With r²SCAN, we obtain for PdCo₂Y₃ in P4/mmm an ε_2^inter(3 eV) of 12 and an ε_2^inter(5 eV) of 9.3.